Compound	Symmetry	Method	Result	expt.
SnIn	I41/amd	r2SCAN	near-Fermi-level density of states (DOS, window half-width ≈ 0.2 eV) 0.472 states/eV per atom; Fermi velocity averaged over the Fermi surface 12.33 10⁵ m/s; Drude plasma energy ħω_p averaged over directions 9.641 eV; Drude ħω_p (ab-plane component) 9.438 eV; Drude ħω_p (c-axis component) 10.04 eV; ⟨ρλ⟩ (orientational average) 7.747 10⁻¹⁶ Ω m²	-
AlNb2C MAX phase	P63/mmc	TM	calculated electronic band gap 0.00 eV	band gap = 0 eV (MAX phase, a metal, no gap)